gas-phase reaction SnCl2(OiPr)2 → SnCl(OiPr)2 + Cl; PBE0-D3(BJ); r(Sn-Cl), leaving ligand, reactant geometry 2.315 Å; summed Wiberg-Mayer bond order to the departing ligand 0.80; inverse compliance constant of the breaking bond 224 N/m; atoms-in-molecules (AIM) charge on the leaving ligand in the reactant -0.56 e; electronic bond dissociation energy without fragment relaxation 372 kJ mol⁻¹
gas-phase reaction Sn(CF3)Cl3 → Sn(CF3)Cl2 + Cl; PBE0-D3(BJ); r(Sn-Cl), leaving ligand, reactant geometry 2.296 Å; summed Wiberg-Mayer bond order to the departing ligand 0.86; inverse compliance constant of the breaking bond 246 N/m; atoms-in-molecules (AIM) charge on the leaving ligand in the reactant -0.53 e; electronic bond dissociation energy without fragment relaxation 361 kJ mol⁻¹